Computed values

formula; case; functional; remark; result
rupture of the Ge–Cl bond on acid (H3O⁺) hydrolysis of Ge(OH)3-Cl in water; extra explicit waters: 3, etchant: 1 M, mechanism: associative; r²SCAN-D4/SMD//B3LYP-D4; "this method missed its lab check; probably too high, as the hydronium must stay beside the bond"; "Gibbs free energy of activation ΔG‡ at 25 °C for the greatest climb from the reactants or any previously reached minimum 69.9 kJ/mol; log10(k_Eyring/s⁻¹) per bond at 25 °C with 1 mol/L etchant 0.6"
orthorhombic Hf0.5Zr0.5O2(100)/amorphous Al2O3 stack; model's 24 Zr atoms bonded to seven O in the orthorhombic Hf0.5Zr0.5O2 in a stack; PBEsol on HSE06 geometries; "atoms' shifts narrowly missed their lab check; one small model of the interface; the alloy is an ordered stand-in"; "mean initial-state Zr 3d binding-energy shift (relative to the mean line inside the orthorhombic Hf0.5Zr0.5O2) -0.05 eV; lowest initial-state Zr 3d binding-energy shift (relative to the mean line inside the orthorhombic Hf0.5Zr0.5O2) -0.55 eV; highest initial-state Zr 3d binding-energy shift (relative to the mean line inside the orthorhombic Hf0.5Zr0.5O2) 0.26 eV"
regular Al-O bond near the interface of Al2O3 on As-terminated In0.5Ga0.5As(001); 1.0 Å into the amorphous Al2O3 from interface 1, the upper As-terminated (001) face of In0.5Ga0.5As against Al2O3, total charge 0, reaction: Al-O + HF → Al-F + H-O; DFT-r2SCAN; "one path at one site in one model; the bonds that change differ from those named; not checked against measurements"; "forward barrier height 1.10 eV; reverse energy barrier 0.83 eV; ΔE = E_final − E_initial 0.27 eV"
H3PO4-promoted aqueous-phase hydrolysis of the Si-N linkage in the Si(NH2)3-N(CH3)2 cluster representing SiCN; extra explicit waters: 3, etchant: 1 M, mechanism: associative; ωB97M-V/SMD//B3LYP-D4; "this method missed its lab check; probably overstates the barrier, as another protonated group would leave first; ωB97M-V's Si-N barriers are far below those from measured etch rates"; "gas-phase electronic contribution to the activation free energy at 25 °C -89.5 kJ/mol; continuum solvation correction ΔΔG_solv to the free-energy barrier at 25 °C 184.7 kJ/mol; ΔZPE term of the free-energy barrier ΔG‡ at 25 °C -13.5 kJ/mol; thermal enthalpy component of the free energy barrier at 25 °C 2.1 kJ/mol; contribution of the entropy of activation to ΔG‡ at 25 °C (−TΔS‡) -4.4 kJ/mol"